Computed values

At the DFT (r2SCAN) level, AgCuZnF6 (silver copper zinc fluoride) (P-31c) (at 300 K) shows a κ_L,a of 2.4 W/mK, a κ_L along b of 2.4 W/mK and a lattice thermal conductivity κ_l in the c direction of 1.4 W/mK.
According to DFT (r2SCAN), Na2Mg(CO3)2 (R-3) (at 300 K) has a κ_L of 3.7 W/mK, a phonon thermal conductivity of the isotopically pure crystal of 3.7 W/mK, a κ_lat (grain size 100 nm) of 3.2 W/mK, a lattice thermal diffusivity of 1.4 mm²/s and a heat-capacity-weighted anharmonic phonon linewidth as a percentage of frequency of 3.1.
According to DFT (r2SCAN), ordered Sr0.5Ca0.5CrO4 (I-4m2) (at 300 K) has a κ_L of 3.0 W/mK, a phonon thermal conductivity of the isotopically pure crystal of 3.1 W/mK, a κ_lat (grain size 100 nm) of 2.5 W/mK, a lattice thermal diffusivity of 1.5 mm²/s and a heat-capacity-weighted anharmonic phonon linewidth as a percentage of frequency of 3.3.
According to DFT (r2SCAN), YCu7O12 (yttrium copper oxide) (Im-3) (at 300 K) has a κ_L of 13 W/mK, a κ_lat (grain size 100 nm) of 6.5 W/mK and a lattice thermal diffusivity of 3.8 mm²/s.